Simulation summary

[HSE06//r2SCAN+rVV10] H-passivated Ge(110), one H per top Ge, with 4.4 nm⁻² O added by adsorption, reaction O(g) → O(surface), 1.36 nm² cell (remark: r2SCAN+rVV10 missed its lab check on metals): mean reaction energy (from zero up to this coverage) = -5.37 eV
[RPBE//r2SCAN+rVV10] HCl/Y2O3(111) (bixbyite phase, coverage 6.2 nm⁻², clean starting surface), reaction HCl(g) → HCl(surface, split or whole), 1.94 nm² cell (remark: not checked against measurements; a rebuilt layer, which a real surface needn't reach): mean reaction energy (from 4.6 per nm² up to this coverage) = -0.38 eV
[rev-vdW-DF2//r2SCAN+rVV10] initially clean Pd(111) after adsorption of 15.3 O atoms per nm², reaction O(g) → O(surface), 0.79 nm² cell (remark: r2SCAN+rVV10 missed its lab check; a rebuilt layer, which a real surface needn't reach; its electronic state is in doubt; r2SCAN+rVV10's magnetism here may be an artefact): mean reaction energy (from zero up to this coverage) = -3.91 eV
[r2SCAN+rVV10] initially clean Rh(111) after adsorption of 5.4 S atoms per nm², reaction H2S(g) → S(surface) + H2(g), 0.75 nm² cell (remark: this method missed its lab check; r2SCAN+rVV10's magnetism here may be an artefact): mean reaction energy (from zero up to this coverage) = -2.43 eV
[RPBE//r2SCAN+rVV10] hydroxylated α-Al2O3(1-102), with 4.1 terminal OH and 4.1 bridging OH per nm², after adsorbing 4.9 HF per nm², reaction HF(g) → HF(surface, split or whole), 1.22 nm² cell (remark: not checked against measurements; the starting surface has a lower form): mean reaction energy (from zero up to this coverage) = -1.50 eV, mean reaction energy (from 3.3 per nm² up to this coverage) = -1.11 eV
[RPBE//r2SCAN+rVV10] initially bare Ru(10-10), after adsorbing 6.5 Br per nm², reaction HBr(g) → Br(surface) + 1/2 H2(g), 0.92 nm² cell (remark: r2SCAN+rVV10 missed its lab check; r2SCAN+rVV10's magnetism here may be an artefact): mean reaction energy (from zero up to this coverage) = -1.26 eV
[rev-vdW-DF2//r2SCAN+rVV10] initially clean Au(111) after adsorption of 4.6 F atoms per nm², reaction F(g) → F(surface), 0.87 nm² cell (remark: r2SCAN+rVV10 missed its lab check): mean reaction energy (from zero up to this coverage) = -2.85 eV
[rev-vdW-DF2//r2SCAN+rVV10] initially clean Al(100) after adsorption of 9.4 N atoms per nm², reaction NH3(g) → N(surface) + 3/2 H2(g), 1.27 nm² cell (remark: r2SCAN+rVV10 missed its lab check; a rebuilt layer, which a real surface needn't reach): mean reaction energy (from zero up to this coverage) = -1.17 eV